Computed values

a 2-atom Sn cluster on Pt(111) (lowest flat-lying form) was studied in r2SCAN+rVV10 (remark: the program warned about an electronic state), where its smallest Sn-Sn separation within the cluster equals 3.68 Å, its shortest bond length to surface Pt equals 2.61 Å, its net Bader charge of the cluster equals 1.56 e, its sum of the Hirshfeld spin moments of the cluster atoms equals 0.0 μB and its adhesion energy from a single-point free-cluster reference at the supported geometry (positive if bound) equals 9.52 eV.

Within r2SCAN+rVV10, Sn_2 on Si(100)-(2×1) fully terminated by H at one H per dimer atom (energetically best mounded or standing shape) is found to have a smallest Sn-Sn separation within the cluster of 2.77 Å, a shortest bond length to surface H of 2.93 Å, a net Bader charge of the cluster of 0.19 e, a sum of the Hirshfeld spin moments of the cluster atoms of 1.7 μB and an adhesion energy from a single-point free-cluster reference at the supported geometry (positive if bound) of 0.58 eV.

Sn 2-mer on monolayer hexagonal BN (lowest-energy flat-lying configuration) was studied in r2SCAN+rVV10, where its smallest Sn-Sn separation within the cluster equals 2.76 Å, its shortest bond length to surface N equals 3.42 Å, its net Bader charge of the cluster equals 0.05 e, its sum of the Hirshfeld spin moments of the cluster atoms equals 1.8 μB and its adhesion energy from a single-point free-cluster reference at the supported geometry (positive if bound) equals 0.39 eV.